Computed values

r²SCAN on HSE06 geometries predicts that Pt on Zr's site in monoclinic ZrO2 (P21/c) (charge +2, spin 1, about C1 symmetry, nucleus: Zr with 7 O at 2.05 to 2.28 Å, 3.72 Å from the atom with the most spin) (remark: hardly checked against measurements for such a metal; a lower, rearranged state exists; the isotropic part is numerically unsure by about 3 MHz; the isotropic part lacks core polarization; in a test radical the isotropic part was over 25% off the all-electron value) has an isotropic ⁹¹Zr hyperfine coupling a of -6.11 MHz.